DFT results

With r2SCAN, we obtain for Tm2Rh3Ge [R-3m, #166] (remark: 4f moments left out) a net spin moment of 0.00 μB/atom.